Calculated properties

Pt$_3$CuAg$_2$ [P-3m1] by r2SCAN (remark: metallic, and in good metals electrons carry most of the heat) -> electronic part of the thermal conductivity at 300 K derived from the electrical resistivity via the W–F law 190 W/m·K, K/G 3.00, longitudinal sound velocity 4.19 km s⁻¹, v$_t$ 2.01 km s⁻¹, average speed of sound 2.26 km s⁻¹, T$_D$ 272 K, theoretical minimum κ$_L$ 0.74 W/m·K
LaSbS [P4/nmm] by r2SCAN+rVV10 -> nearest-neighbour bond length d(La–S) 2.91 Å, d$_{NN}$(Sb–Sb) 2.95 Å